Computed values

We ran PBEsol ΔSCF on HSE06 geometries on an added Cl atom (bonded to 2 Si at 2.12 to 2.20 Å with an angle of 102°; 1.9 Å into the amorphous SiO2 from the interface) at an N vacancy with added Cl (charge +2; 1.9 Å into the amorphous SiO2 from the interface) in a stack of SiO2 on Si3N4 (remark: atoms' shifts narrowly missed their lab check; one small model of the interface; atoms move off their sites) and found that its Cl 2p3/2 core-level binding energy referenced to the a-Si₃N₄ VBM (calibrated against one experimental line) is 201.51 eV.

We ran HSE06 ΔSCF on r2SCAN+rVV10 geometries on a Cl atom (in ClTi; bonded to Ti) of the adsorbed product of the step O-H* + (O)2TiCl2* → (O)3TiCl* + HCl (earlier: TiCl4 binds at O-H and loses Cl as HCl, then the grafted group loses Cl as HCl to another O-H) on hydroxylated (0001) surface of α-Al₂O₃ with a bridging OH density of 15.3 nm⁻² (adsorption density 0.73 nm⁻²) (remark: its lab check passed, but had no case like this; the product may have lower forms) and found that its Cl 2p3/2 core-level binding energy (CLBE, from the surface's pre-adsorption vacuum level, aligned to one measured peak) is 203.00 eV.

We ran PBEsol ΔSCF on r2SCAN+rVV10 geometries on a Cl atom (bonded to Ti of the surface) of reacted SiHCl3 (split into Cl2HSi (on O and Ti) and Cl (on Ti)) on bare anatase TiO2(101) (coverage 0.86 per nm²) (remark: its lab check passed, but had no case like this; other products may be lower) and found that its Cl 2p3/2 core-level binding energy (CLBE, from the surface's pre-adsorption vacuum level, aligned to one measured peak) is 203.25 eV.

When a Cl atom (bonded to Al, and to Ru of the surface; one of 2 alike) of intact adsorbed AlMeCl2 on Ru(0001) (clean surface) (adsorption density 0.99 nm⁻²) is calculated with r2SCAN ΔSCF on r2SCAN+rVV10 geometries (remark: its lab check passed, but had no case like this; at best metastable, as a reacted form is lower), the Cl 2p3/2 binding energy (referenced to the Fermi level, calibrated to one measured line) is 198.65 eV.

We ran PBEsol ΔSCF on r2SCAN+rVV10 geometries on a Cl atom (bonded to 2 Zr of the surface) of reacted SOCl2 (split into ClOS (on O and Zr) and Cl (on Zr)) on clean monoclinic ZrO₂(-111) surface (adsorption density 0.75 nm⁻²) (remark: its lab check passed, but had no case like this; other products may be lower) and found that its Cl 2p3/2 core-level binding energy (CLBE, from the surface's pre-adsorption vacuum level, aligned to one measured peak) is 203.41 eV.

We ran r2SCAN ΔSCF on r2SCAN+rVV10 geometries on a Cl atom (in Cl2MoO2; bonded to Mo; one of 2 alike) of reacted MoO2Cl2 (inserted into a surface Ge-Ge bond) on H-covered Ge(100)-p(2×1) with all dimers doubly occupied (one H per dimer Ge) (adsorption density 0.78 nm⁻²) (remark: its lab check passed, but had no case like this; other products may be lower; less sure, as electrons probably drifted into a level that the hole pulls down) and found that its Cl 2p3/2 core-level binding energy (CLBE, from the surface's pre-adsorption vacuum level, aligned to one measured peak) is 202.83 eV.

When a Cl atom (in ClH2Si; bonded to Si) of reacted SiH2Cl2 (split into ClH2Si (on P) and Cl (on In)) on bare, unpassivated (110) InP (adsorption density 0.68 nm⁻²) is calculated with r2SCAN ΔSCF on r2SCAN+rVV10 geometries (remark: its lab check passed, but had no case like this; other products may be lower), the Cl 2p3/2 core-level binding energy (CLBE, from the surface's pre-adsorption vacuum level, aligned to one measured peak) is 204.91 eV.

When a Cl atom (in Cl3H2NTa; bonded to Ta; accepting 2 H bonds from N; one of 3 alike) of the adsorbed product of the step N-TaCl4* + NH2 → N-TaCl3(NH2)* + Cl (earlier: TaCl5 binds at N-H and loses Cl as HCl) on θ-TaN(0001), with a full layer of NH in the places of the next N (adsorption density 1.12 nm⁻²) is calculated with r2SCAN ΔSCF on r2SCAN+rVV10 geometries (remark: its lab check passed, but had no case like this; an idealized termination; the slab is probably too thin, so it may be 0.4 eV off; the product may have lower forms), the Cl 2p3/2 binding energy (referenced to the Fermi level, calibrated to one measured line) is 198.78 eV.

When a Cl atom (in a molecule with no bond to the surface; bonded to Hf; one of 2 alike) of intact adsorbed HfCp2Cl2 on (101) face of alpha-cristobalite SiO₂ carrying 4.9 hydroxyls per square nanometre as single silanols (adsorption density 0.61 nm⁻²) is calculated with PBEsol ΔSCF on r2SCAN+rVV10 geometries (remark: its lab check passed, but had no case like this), the Cl 2p3/2 core-level binding energy (CLBE, from the surface's pre-adsorption vacuum level, aligned to one measured peak) is 204.34 eV.

When a Cl atom (bonded to Sn; one of 2 alike) of intact adsorbed SnCl4 on hydroxylated m-HfO₂(-111) slab with 2.3 singly coordinated and 2.3 bridge-bonded OH groups per nm² of surface (adsorption density 0.76 nm⁻²) is calculated with HSE06 ΔSCF on r2SCAN+rVV10 geometries (remark: its lab check passed, but had no case like this; a bond of the surface opens), the Cl 2p3/2 core-level binding energy (CLBE, from the surface's pre-adsorption vacuum level, aligned to one measured peak) is 203.92 eV.

When a Cl atom (in ClHInO; bonded to In; accepting an H bond from O) of the adsorbed product of the step O-InCl2* + H2O → O-InCl(OH)* + HCl (earlier: InCl3 monomer binds at O-H and loses Cl as HCl) on amorphous InGaZnO4 with 6.9 OH per nm² (coverage 0.86 per nm²) is calculated with r2SCAN ΔSCF on r2SCAN+rVV10 geometries (remark: its lab check passed, but had no case like this; one small patch, and a learned potential made the glass; the surface is metastable, as it has a lower form; the product may have lower forms), the Cl 2p3/2 core-level binding energy (CLBE, from the surface's pre-adsorption vacuum level, aligned to one measured peak) is 203.53 eV.

When a Cl atom (bonded to 2 Ga of the surface) of reacted BCl3 (split into BCl2 (on Ga and O) and Cl (on Ga)) on bare (010) face of beta-Ga₂O₃ (adsorption density 0.73 nm⁻²) is calculated with HSE06 ΔSCF on r2SCAN+rVV10 geometries (remark: its lab check passed, but had no case like this; the surface is metastable, as it has a lower form; other products may be lower), the Cl 2p3/2 core-level binding energy (CLBE, from the surface's pre-adsorption vacuum level, aligned to one measured peak) is 205.20 eV.

When a Cl atom (bonded to 3 Ir of the surface; one of 2 alike) of the adsorbed product of the step WCl4* → WCl3* + Cl* (earlier: WCl5 dissociates at its bond to Cl) on Ir(111) (clean surface) (adsorption density 0.98 nm⁻²) is calculated with r2SCAN ΔSCF on r2SCAN+rVV10 geometries (remark: its lab check passed, but had no case like this; the product may have lower forms), the Cl 2p3/2 binding energy (referenced to the Fermi level, calibrated to one measured line) is 198.59 eV.

When a Cl atom (in Cl3Ti; bonded to Ti; one of 2 alike) of reacted TiCl4 (split into Cl3Ti (on In and O) and Cl (on In)) on clean (111) facet of bixbyite-structured In₂O₃ (adsorption density 0.56 nm⁻²) is calculated with r2SCAN ΔSCF on r2SCAN+rVV10 geometries (remark: its lab check passed, but had no case like this; other products may be lower), the Cl 2p3/2 core-level binding energy (CLBE, from the surface's pre-adsorption vacuum level, aligned to one measured peak) is 203.51 eV.

When a Cl atom (bonded to Si of the surface) of the adsorbed product of the step SiCl3* → SiCl2* + Cl* (earlier: Si2Cl6 dissociates at its bond to SiCl3; SiCl3 = trichlorosilyl) on clean Si(100)-p(2×2) surface with asymmetric dimers (adsorption density 0.85 nm⁻²) is calculated with PBEsol ΔSCF on r2SCAN+rVV10 geometries (remark: its lab check passed, but had no case like this; the product may have lower forms), the Cl 2p3/2 core-level binding energy (CLBE, from the surface's pre-adsorption vacuum level, aligned to one measured peak) is 203.91 eV.

When an added Cl atom (bonded to 1 Ga at 2.26 Å; 0.5 Å into the amorphous Al2O3 from the interface) at a Ga dangling bond (backed by two As and one O) with added Cl (charge 0; 0.1 Å into the In0.5Ga0.5As from the interface) in a stack of overlayer of Al₂O₃ on (001)-oriented In₀.₅Ga₀.₅As terminated by cations is calculated with HSE06 ΔSCF (remark: atoms' shifts narrowly missed their lab check; one small model of the interface; the alloy is an ordered stand-in), the Cl 2p3/2 core-level energy below the In₀.₅Ga₀.₅As valence band maximum, with one-point calibration to experiment is 197.92 eV.

When a Cl atom (bonded to Zn of the surface) of reacted Si2Cl6 (split into Cl5Si2 (on O) and Cl (on Zn)) on (0001)-oriented wurtzite-phase ZnO, surface-hydroxylated to 5.6 bridging OH groups/nm² (adsorption density 0.92 nm⁻²) is calculated with r2SCAN ΔSCF on r2SCAN+rVV10 geometries (remark: its lab check passed, but had no case like this; the slab has an unscreened polarization field; the slab's own field lowers the top's lines by roughly 0.2 eV against the substrate's; other products may be lower), the Cl 2p3/2 core-level binding energy (CLBE, from the surface's pre-adsorption vacuum level, aligned to one measured peak) is 201.51 eV.

We ran r2SCAN ΔSCF on r2SCAN+rVV10 geometries on a Cl atom (in Cl3Ti; bonded to Ti, and to Al of the surface; one of 2 alike) of the adsorbed product of the step TiCl4 → TiCl3* + Cl* on Al(111) (clean surface) (adsorption density 0.91 nm⁻²) (remark: its lab check passed, but had no case like this; the product may have lower forms) and found that its Cl 2p3/2 binding energy (referenced to the Fermi level, calibrated to one measured line) is 198.95 eV.

We ran PBEsol ΔSCF on r2SCAN+rVV10 geometries on a Cl atom (bonded to 3 Ta of the surface) of reacted AlMe2Cl (split into C2H5Al (on Ta), H (on Ta) and Cl (on Ta)) on Ta(110) (clean surface) (adsorption density 0.81 nm⁻²) (remark: its lab check passed, but had no case like this; other products may be lower) and found that its Cl 2p3/2 binding energy (referenced to the Fermi level, calibrated to one measured line) is 199.79 eV.

We ran PBEsol ΔSCF on r2SCAN+rVV10 geometries on a Cl atom (bonded to Si, and to Al of the surface; one of 2 alike) of intact adsorbed Si2Cl6 on bare AlN(10-10) (coverage 1.08 per nm²) (remark: its lab check passed, but had no case like this; at best metastable, as a reacted form is lower) and found that its Cl 2p3/2 core-level binding energy (CLBE, from the surface's pre-adsorption vacuum level, aligned to one measured peak) is 206.11 eV.

We ran RPBE ΔSCF on r2SCAN+rVV10 geometries on a Cl atom (bonded to 3 Pt of the surface) of the adsorbed product of the step TaCl5 → TaCl4* + Cl* on Pt(111) (clean surface) (adsorption density 0.94 nm⁻²) (remark: its lab check passed, but had no case like this; the program warned about the relaxation's electronic state; the product may have lower forms) and found that its Cl 2p3/2 binding energy (referenced to the Fermi level, calibrated to one measured line) is 198.48 eV.

When a Cl atom (bonded to 4 Cu of the surface) of reacted SiCl4 (split into Cl3Si (on Cu) and Cl (on Cu)) on Cu(100) (clean surface) (adsorption density 0.99 nm⁻²) is calculated with PBEsol ΔSCF on r2SCAN+rVV10 geometries (remark: its lab check passed, but had no case like this; other products may be lower), the Cl 2p3/2 binding energy (referenced to the Fermi level, calibrated to one measured line) is 198.74 eV.

We ran PBEsol ΔSCF on r2SCAN+rVV10 geometries on a Cl atom (bonded to 2 La of the surface) of reacted Si2Cl6 (split into Cl4Si2 (on La and O) and 2 × Cl (on La)) on clean hexagonal La₂O₃(0001) (adsorption density 0.83 nm⁻²) (remark: its lab check passed, but had no case like this; other products may be lower; a little less sure, as it converged slowly) and found that its Cl 2p3/2 core-level binding energy (CLBE, from the surface's pre-adsorption vacuum level, aligned to one measured peak) is 202.21 eV.

When a Cl atom (bonded to Ga of the surface) of reacted AlCl3 (split into AlCl2 (on Ga and N) and Cl (on Ga)) on bare, unpassivated (10-10) GaN (adsorption density 1.01 nm⁻²) is calculated with HSE06 ΔSCF on r2SCAN+rVV10 geometries (remark: its lab check passed, but had no case like this; other products may be lower), the Cl 2p3/2 core-level binding energy (CLBE, from the surface's pre-adsorption vacuum level, aligned to one measured peak) is 202.98 eV.

When a Cl atom (bonded to Hf; one of 2 alike) of intact adsorbed HfCl4 on bare zinc-blende ZnS(110) (adsorption density 0.82 nm⁻²) is calculated with PBEsol ΔSCF on r2SCAN+rVV10 geometries (remark: its lab check passed, but had no case like this), the Cl 2p3/2 core-level binding energy (CLBE, from the surface's pre-adsorption vacuum level, aligned to one measured peak) is 204.19 eV.

We ran r2SCAN ΔSCF on r2SCAN+rVV10 geometries on a Cl atom (bonded to Mo, and to Y of the surface; Cl-Mo 2.42 Å, Cl-surface Y 3.08 Å) of intact adsorbed MoO2Cl2 on clean (111) facet of bixbyite-structured Y₂O₃ (adsorption density 0.52 nm⁻²) (remark: its lab check passed, but had no case like this; partly dissociated, with a bond stretched by over 18%; at best metastable, as a reacted form is lower) and found that its Cl 2p3/2 core-level binding energy (CLBE, from the surface's pre-adsorption vacuum level, aligned to one measured peak) is 204.22 eV.

When a Cl atom (bonded to 3 W of the surface; one of 2 alike) of the adsorbed product of the step TiCl3* → TiCl2* + Cl* (earlier: TiCl4 dissociates at its bond to Cl) on W(110) (clean surface) (adsorption density 0.88 nm⁻²) is calculated with RPBE ΔSCF on r2SCAN+rVV10 geometries (remark: its lab check passed, but had no case like this; the product may have lower forms), the Cl 2p3/2 binding energy (referenced to the Fermi level, calibrated to one measured line) is 199.55 eV.

When a Cl atom (bonded to Hf; one of 4 alike) of intact adsorbed HfCl4 on β-Si3N4(0001) with 6.0 Si-H and 6.0 NH per nm² (coverage 0.67 per nm²) is calculated with r2SCAN ΔSCF on r2SCAN+rVV10 geometries (remark: its lab check passed, but had no case like this), the Cl 2p3/2 core-level binding energy (CLBE, from the surface's pre-adsorption vacuum level, aligned to one measured peak) is 204.38 eV.

When a surface Cl atom (bonded to Si; 1.9 Å below the adsorbate-free surface's top heavy atom) beside intact adsorbed RuO4 on Si₀.₅Ge₀.₅(100)-2×1 with 1 ML of Cl (one on every dimer atom) (adsorption density 0.82 nm⁻²) is calculated with HSE06 ΔSCF on r2SCAN+rVV10 geometries (remark: its lab check passed, but had no case like this; one random arrangement of the alloy; at best metastable, as a reacted form is lower; a bond of the surface opens), the Cl 2p3/2 core-level binding energy (CLBE, from the surface's pre-adsorption vacuum level, aligned to one measured peak) is 204.95 eV.

When a Cl atom (bonded to Ti of the surface) of reacted SiH3Cl (split into SiH3 (on N and Ti) and Cl (on Ti)) on bare, unpassivated (100) TiN (adsorption density 0.86 nm⁻²) is calculated with RPBE ΔSCF on r2SCAN+rVV10 geometries (remark: its lab check passed, but had no case like this; other products may be lower), the Cl 2p3/2 binding energy (referenced to the Fermi level, calibrated to one measured line) is 198.71 eV.